Simulation summary

Fe5Co4Si (Cmmm), (151) surface / DFT-r2SCAN / work function: 4.86 eV
Cu5Al5SiO12 (Pm) / r2SCAN+U+rVV10 / bulk modulus: 135 GPa
cesium niobium mercury phosphide CsNbHg6P13 (P-3) / r2SCAN+rVV10 / volume: 23.7 Å³/atom
As1 K3 Te3 (P2_13) / r2SCAN+rVV10 / theoretical band gap: 1.68 eV
lutetium pyrosilicate (P-1) / DFT-r2SCAN / net moment: 0.00 μB/atom
actinium silver oxide AcAgO2 (R-3m) / DFT-r2SCAN / bulk modulus: 90 GPa
Ruddlesden-Popper Ba2PbO4 (I4/mmm) / DFT-r2SCAN / bulk modulus: 97 GPa
ordered Cd0.25Zn0.75Te0.25Se0.75 (R3m) / r2SCAN+rVV10 / volume: 25.2 Å³/atom